Computed values

| crystal | symmetry | case | functional | remark | result |
|---|---|---|---|---|---|
| monoclinic HfO2 | P21/c | Sn on Hf's site next to Sn on Hf's site, charge -1, spin 1/2, about C1 symmetry, nucleus: O with 3 Hf at 2.14 to 2.19 Å and 1 Sn at 2.30 Å, 2.3 Å from the atom with the most spin | r2SCAN on HSE06 geometries | this charge is never the stable one; in a test radical the isotropic part was over 25% off the all-electron value | isotropic hyperfine interaction with the oxygen-17 nucleus -108 MHz; ¹⁷O anisotropic HFCC A_aniso (A∥ = A_iso + 2A_aniso) -13.0 MHz |
| α-Al2O3 | R-3c | Ca on Al's site next to F on O's site, charge -1, spin 1/2, about C1 symmetry, nucleus: O with 4 Al at 1.82 to 2.04 Å, 2.03 Å from the atom with the most spin | DD-PBE0 on HSE06 geometries | this charge is never the stable one | isotropic hyperfine interaction with the oxygen-17 nucleus -151 MHz; ¹⁷O anisotropic HFCC A_aniso (A∥ = A_iso + 2A_aniso) -10.6 MHz; eQV_zz/h at the ¹⁷O nucleus 2.39 MHz; spin density integrated over the atom's Voronoi cell 0.100 electrons |
| monoclinic zirconia | - | cadmium atom occupying a zirconium lattice site, charge -1, spin 1/2, about C1 symmetry, nucleus: O with 2 Zr at 1.99 to 2.06 Å and 1 Cd at 2.16 Å, 2.77 Å from the atom with the most spin | hybrid DFT (HSE06) | this charge is never the stable one | isotropic hyperfine interaction with the oxygen-17 nucleus -10.8 MHz; ¹⁷O anisotropic HFCC A_aniso (A∥ = A_iso + 2A_aniso) -6.27 MHz; eQV_zz/h at the ¹⁷O nucleus -1.46 MHz; quadrupole asymmetry parameter 0.50; spin density integrated over the atom's Voronoi cell 0.035 electrons; s-projected spin magnetization within the atom's PAW sphere 0.002 electrons |
| HZO | No. 7 | titanium atom occupying a hafnium lattice site adjacent to a hydrogen interstitial defect, polar orthorhombic phase, Hf and Zr in alternate (001) planes, charge -2, spin 1/2, about C1 symmetry, nucleus: O with 2 Zr at 2.10 to 2.22 Å, 1 Ti at 2.14 Å and 1 Hf at 2.25 Å, 2.14 Å from the atom with the most spin | PBEsol on HSE06 geometries | - | isotropic hyperfine interaction with the oxygen-17 nucleus 2.64 MHz; ¹⁷O anisotropic HFCC A_aniso (A∥ = A_iso + 2A_aniso) -1.22 MHz; eQV_zz/h at the ¹⁷O nucleus -1.56 MHz; spin density integrated over the atom's Voronoi cell 0.006 electrons |